[DFT (r2SCAN)] MgZr2 intermetallic (space group R-3m, rhombohedral): bare plasma frequency ω_pl = 3.44 eV, v_F,rms = 4.90 ×10⁵ m/s, figure of merit ρ_0λ = 20.6 ×10⁻¹⁶ Ω m², minimum plasma frequency = 1.60 eV, highest plasma frequency ω_p in any direction = 4.06 eV, ρλ product along the best axis = 14.8 ×10⁻¹⁶ Ω m²
[DFT (r2SCAN)] Nb6PtAu (space group Pm-3): distance between nearest niobium atoms = 2.55 Å, shortest Nb–Pt distance = 2.89 Å, shortest Nb–Au distance = 2.91 Å
[r2SCAN+U+rVV10] C4H14Br2N2NiO6 (space group P21/c, monoclinic): shortest H–O distance = 0.97 Å, shortest N–H distance = 1.03 Å, shortest H–C distance = 1.09 Å, shortest C–O distance = 1.25 Å, shortest Ni–O distance = 2.05 Å, shortest H–Br distance = 2.33 Å
[r2SCAN+rVV10] thallium silver ruthenium chloride (TlAg2RuCl8) (space group P2/m, monoclinic): absolute value of eQV_zz/h at the ruthenium nucleus = 170 MHz, highest Ru NQR frequency = 47.2 MHz
[DFT (r2SCAN)] platinum indium germanide (Pt7InGe2) (space group I4/mmm, tetragonal): interband part of Im ε(ω) at a photon energy of 3 eV = 12, interband part of Im ε(ω) at a photon energy of 5 eV = 6.7
[DFT (r2SCAN)] sodium thallium silver oxide (Na4Tl3AgO8) (space group C2/m, monoclinic): shortest Ag–O distance = 2.04 Å, shortest Tl–O distance = 2.20 Å, shortest Na–O distance = 2.25 Å
[r2SCAN+U] CaV4O8 (space group C2/m): E_f = -2.59 eV atom⁻¹
[DFT (r2SCAN)] manganese cobalt silicide (Mn3CoSi) (space group P213, cubic): shortest Co–Si distance = 2.34 Å, shortest Mn–Si distance = 2.57 Å
[DFT (r2SCAN)] Fe8Ir (space group I4/mmm): unscreened Drude plasma frequency ħω_p = 5.29 eV, unscreened plasma energy (minimum over polarisation directions) = 5.14 eV, position of the lowest plasmon resonance = 15.87 eV, plasmonic quality factor −ε_1/ε_2 at 633 nm = 0.09, solar-weighted absorptance of an optically thick sample = 39 %, luminous transmittance of a 10 nm thick film = 23 %
[DFT (r2SCAN)] NbV3Mo2 intermetallic (space group P4/mmm, tetragonal): absolute value of eQV_zz/h at the molybdenum nucleus = 0.274 MHz, highest Mo NQR frequency = 0.082 MHz
[r2SCAN+rVV10] C26H20B2F8N8Pd (space group P-1, triclinic): splitting of the top two valence bands = 0.13 eV
[DFT (r2SCAN)] titanium iridium nitride (Ti6IrN) (space group P-1, triclinic), Ir-193 Moessbauer spectrometry: Ir IS vs. Ir metal = 2.18 mm/s